First-principles data

crystal, symmetry, method, calculated smallest direct gap [eV]
Lu1 S4 Ta1, C2/c, PBEsol, 0.382
Nb1 Os1 Sb1, F-43m, MS2, 1.667